antiperovskite Mn<sub>3</sub>RhN / r2SCAN / mean Bader basin volume V<sub>Bader</sub> of Mn: 10.4 Å³ / mean Bader basin volume V<sub>Bader</sub> of Rh: 20.2 Å³ / mean Bader basin volume V<sub>Bader</sub> of N: 9.2 Å³
Rh<sub>2</sub>HfGe (Cmcm) / r2SCAN / mean Bader basin volume V<sub>Bader</sub> of Rh: 18.1 Å³ / mean Bader basin volume V<sub>Bader</sub> of Hf: 12.8 Å³ / mean Bader basin volume V<sub>Bader</sub> of Ge: 14.2 Å³
Ru2ZnB (Cmcm) / r2SCAN / mean Bader basin volume V<sub>Bader</sub> of Ru: 14.6 Å³ / mean Bader basin volume V<sub>Bader</sub> of Zn: 10.9 Å³ / mean Bader basin volume V<sub>Bader</sub> of B: 6.9 Å³
VNiPt (Pmmn) / r2SCAN / mean Bader basin volume V<sub>Bader</sub> of V: 9.3 Å³ / mean Bader basin volume V<sub>Bader</sub> of Ni: 12.0 Å³ / mean Bader basin volume V<sub>Bader</sub> of Pt: 17.4 Å³
ThWO4(TeO3) (P21/c) / r2SCAN / mean Bader basin volume V<sub>Bader</sub> of Th: 17.3 Å³ / mean Bader basin volume V<sub>Bader</sub> of W: 9.2 Å³ / mean Bader basin volume V<sub>Bader</sub> of Te: 16.1 Å³ / mean Bader basin volume V<sub>Bader</sub> of O: 13.3 Å³
La3Sc2S7 (Cm) / r2SCAN / mean Bader basin volume V<sub>Bader</sub> of La: 21.0 Å³ / mean Bader basin volume V<sub>Bader</sub> of Sc: 10.5 Å³ / mean Bader basin volume V<sub>Bader</sub> of S: 28.2 Å³
Ca2Ni4As3P (P-4m2) / r2SCAN / mean Bader basin volume V<sub>Bader</sub> of Ca: 12.7 Å³ / mean Bader basin volume V<sub>Bader</sub> of Ni: 13.4 Å³ / mean Bader basin volume V<sub>Bader</sub> of As: 20.2 Å³ / mean Bader basin volume V<sub>Bader</sub> of P: 17.8 Å³
HfTe (P4/nmm) / r2SCAN+rVV10 / mean Bader basin volume V<sub>Bader</sub> of Hf: 17.3 Å³ / mean Bader basin volume V<sub>Bader</sub> of Te: 32.2 Å³